Calculated properties

According to r2SCAN, W2Ir2PtB5 in Imm2 has a field gradient Vzz (Ir) of 13.6 ×10²¹ V/m², a field gradient's asymmetry (Ir) of 0.63, a quadrupole coupling size (Ir) of 268 MHz and a highest NQR line (Ir) of 143 MHz.
At the r²SCAN+rVV10 level, BaNiBiAs in P4/nmm, tetragonal shows a daylight through a 10 nm film of 49 %.
At the r2SCAN level, MoNi5Pt6 in Immm, orthorhombic shows a field gradient's asymmetry (Mo) of 0.42.
According to r²SCAN+rVV10, K4YNp3S8 in R-3m, rhombohedral has a theoretical band gap with spin-orbit coupling of 0.35 eV.